First-principles data

As2CaGaO2YZn (R3m, #160)
functional: HSE
remark: or more
electron mass in HSE06, in the heaviest direction: 50 mₑ

Ca2PbS3 (Cmcm, #63), carriers: both
functional: HSE
remark: or more
electron mass in HSE06, in the heaviest direction: 50 mₑ
hole mass in HSE06, in the heaviest direction: 50 mₑ